formula	case	functional	remark	stable charge with the Fermi level at the VBM of amorphous InGaZnO4 [e]	stable charge with the Fermi level at the CBM of amorphous InGaZnO4 [e]
oxygen interstitial near the heterointerface of an amorphous SiO2 film on amorphous InGaZnO4	interface 2, depth 3.0 Å into a-InGaZnO4, CN(In) = 1 and CN(O) = 1 for charge +1, CN(In) = 3 for charge -2	HSE06 hybrid DFT	one site in one model; shallow levels aren't counted; includes a wider rearrangement of the stack; its depth differs with its charge	1	-2
V_O with 2 added H near the a-Al2O3/a-InGaZnO4 interface	2.4 angstroms inside the InGaZnO4 (amorphous) from interface 1	r2SCAN meta-GGA	one site in one model; shallow levels aren't counted; the passivant doesn't stay bonded at the defect; a nearby site is lower; a lower state of another sort isn't counted; includes a wider rearrangement of the stack	4	2